LiNbO3-type LiTaO₃, +2.4% (0001) biaxial strain by PET-OMat-S (machine-learned potential) → strain-induced change in total energy 7.706 meV atom⁻¹, direction-averaged in-plane stress σ_ip (positive for tension) 4.590 GPa
Pt₂Co₂GeSi₃ (Pm) by GGA-PBE → average DOS within approximately ±0.2 eV of the Fermi level 0.248 states/eV per atom
Ca3ZrTi2O9 (P4/mmm) by GGA-PBEsol → harmonic average of the effective mass of holes over crystal directions 1.614 m0
LaLuSe₃ (C2/m) by MACE-MPA-0 (machine-learned potential) (remark: doubtful: it relaxed to a cell whose proportions differ from the given one's by over 8%) → E_form -1.83 eV/atom
Pb₄SSeTe₂ (Pmm2) by LDA (VWN) (remark: doubtful) → m_e* 0.13 m0
InGa₃Al₂N₆ (R3), +1.5% (0001) biaxial strain by GGA-PBEsol → perpendicular strain ε_⊥ along the (0001) normal -0.852 %
Bi2TiAlO6 (P4/mmm) by revPBE → E_form -1.89 eV/atom
LaLuO₃ (P3m1) by SevenNet-0 (machine-learned potential) → volume per atom 14.8 Å³ per atom
AuZn2 (I4/mmm), on the lattice of AuCu2 by BLYP → average DOS within approximately ±0.2 eV of the Fermi level 0.213 states/eV per atom, avg. Fermi velocity v_F 12.82 10⁵ m/s
Cd₂AgBiO₄ (Pmc2₁) by MACE-MPA-0 (machine-learned potential) → E_form -0.92 eV/atom
Co2ZrSi2 (I4/mmm) by GGA-PBEsol → average DOS within approximately ±0.2 eV of the Fermi level 0.510 states/eV per atom
CuSi₃ (P6̄m2) by LDA (remark: doubtful) → average DOS within approximately ±0.2 eV of the Fermi level 0.356 states/eV per atom, avg. Fermi velocity v_F 10.30 10⁵ m/s
Sc₂SeTe₂, sheet by MS2 → E_form -1.41 eV/atom
TaWS₄, sheet, biaxial strain ε_∥ = +4.5% by GGA-PBEsol → lowest zone-center optical phonon frequency (negative if imaginary) 105.9 1/cm
Ni₂H (R3̄m), spin-restricted by GGA-PBE → cell length a 2.561 angstrom, c-axis length 12.56 angstrom, mass density 8.267 g cm⁻³, average nearest-neighbor distance 1.831 angstrom
Fe₃Co₂Pd (P3̄m1) by EAM (force field) → single-crystal elastic constant C44 54.13 GPa
AuAg₂Sn (Ama2) by GGA-PBEsol → E_form -0.07 eV/atom
In₃GaAl₂N₆ (Cm), +2% (100) biaxial strain by PBE+D3(BJ) → theoretical min. direct gap 0.771 eV
ZnGeN₂ (R3m), pressurized to 15 GPa by revPBE+D3(BJ) → theoretical bandgap energy 0.00 eV [observed: ZnGeN2 (orthorhombic, Pna21) at ambient pressure: band gap 3.3 eV]
SnSc₂Te₄, sheet by HSE06 → ionization potential 5.54 eV
GaAlN₂ (P3m1), uniaxially strained by +2% along [11̄00] by PBEsol+D3 → harmonic average of the effective mass of holes over crystal directions 0.597 m0
MoSSe (P-3m1) by PBE+D3(BJ) → volume per atom 18.5 Å³ per atom
WTeO3Se3 (Cmm2) by GGA-PBE → average DOS within approximately ±0.2 eV of the Fermi level 0.604 states/eV per atom
Mo₂S₃Se, sheet, biaxial strain ε_∥ = +1% by GGA-PBEsol → average nearest-neighbor distance 2.416 angstrom, thickness between the outermost atoms 3.250 angstrom, distance from selenium to the closest atom in its first coordination shell 2.520 angstrom, longest Se–neighbour distance in the first coordination sphere 2.523 angstrom